According to PET-OMAD-S (machine-learned potential), Bi substituting for W in Nb3WMo4 in P4/mmm (1 in 4) has a ΔE<sub>sub</sub> of 2.5 eV.